DFT results

We ran HSE06-D3(BJ)//r²SCAN+rVV10 with a ωB97M-V cluster correction on the etch step H(g) → H (on its neighbour Si), with the surface's Si-Si parted (the first reaction of H• near the Si-Si back bond of (*Si)2(*SiCl)SiCl) on Si(100)-(2×1) passivated with one Cl per dimer atom (two per dimer) (lateral cell area of 1.18 nm²) (remark: r2SCAN+rVV10 missed its lab check on barriers; a lower path may exist; another bond may react more easily; semilocal DFT tends to lower or remove radicals' barriers; the saddle may be that of another motion) and found that its activation barrier (from the adsorbed state) is 0.07 eV, its transition-state energy (relative to the separated reactants) is 0.06 eV, its reverse barrier is 0.97 eV and its overall barrier (largest rise from any state to a later one) is 0.07 eV.

When the reaction F* + RuO4 → RuO4F* (bound by one of its O in the place of that F) on amorphous SiO2 with 4.1 F per nm² (1.45 nm² cell) is calculated with ωB97M-V//r²SCAN+rVV10 (remark: r2SCAN+rVV10 missed its lab check on barriers; its electronic state is in doubt; one patch of a glass that a learned potential made; the saddle may be that of another motion; the slab has a lower form), the activation barrier (from the adsorbed state) is 1.67 eV and the transition-state energy (relative to the separated reactants) is 1.17 eV.